crystal & symmetry & system & method & remark & result \\
\hline
CB4Cl6O & R3m & at 0.5 GPa & r2SCAN+D3(BJ) & - & theoretical smallest direct gap 4.521 eV \\
Sc2LaO4 & Cmcm & - & rVV10 & doubtful: it includes the strain energy of another functional's geometry & energy of formation -3.54 eV per atom \\
Ir3SiO8 & Immm & - & MACE-MPA-0 (machine-learned potential) & - & bulk modulus 256 GPa \\
Pb4BeS3Se2 & I4/mmm & - & DFT-PBEsol & - & energy of formation -0.44 eV per atom \\
V2Au & C2/m & +0.5% biaxial strain in the (100) plane & DFT (r2SCAN) & - & lattice constant a 9.319 Å; lattice constant b 3.187 Å; lattice constant c 6.227 Å; density 11.27 g/cm³; mean distance to the nearest neighbour 2.558 Å; shortest distance from V to its first shell of neighbours 2.471 Å \\
Ga6AuCa & P4/mmm & at 15 GPa & DFT (r2SCAN) & - & change in volume -14.45 % \\
Al3Zn2 & P-3m1 & - & hybrid DFT (HSE06) & - & volume 17.8 Å³ per atom \\
Y2Ru3RhB4C2 & C222 & - & hybrid DFT (HSE06) & doubtful: the average over energy may be far from the value at the Fermi level itself, and can even change the other way & density of states within about 0.4 eV of the Fermi level 0.453 states/eV per atom \\
Al3ReZr3Si2 & P-62m & - & DFT (r2SCAN) & - & density 6.382 g/cm³; mean distance to the nearest neighbour 2.658 Å; lattice constant a 6.605 Å; lattice constant c 4.111 Å; mean distance from the Re site to its 9 nearest neighbours 2.660 Å \\
C15 Fe2Hf & - & - & PET-OMat-S (machine-learned potential) & - & volume 14.0 Å³ per atom \\
Sn2RuNiSr & P4/nmm & - & PET-OMat-S (machine-learned potential) & - & energy of formation -0.26 eV per atom \\
CrFCl2 & Immm & -1% biaxial strain in the (001) plane & r2SCAN+rVV10 & - & net moment 0.75 μB per atom \\
Zn7PbS7Se & P3m1 & - & hybrid DFT (HSE06) & - & theoretical smallest direct gap 1.760 eV; median energy of the optical transitions 6.651 eV \\
WCaF6 & Fm-3m & - & PET-OMat-S (machine-learned potential) & - & bulk modulus 57 GPa \\
Nb2CrMn3Ir6 & C2/m & - & DFT (r2SCAN) & doubtful: it relaxed to a cell whose proportions differ from the given one's by over 8% & energy of formation -0.40 eV per atom \\
InNbTaB & P-3m1 & on the lattice of TaNbInC & MACE-MPA-0 (machine-learned potential) & - & elastic constant C44 85.44 GPa; Poisson's ratio (Hill average) 0.317; longitudinal speed of sound in a polycrystal 5.176 km/s; transverse speed of sound in a polycrystal 2.679 km/s; elastic Debye temperature 353.5 K \\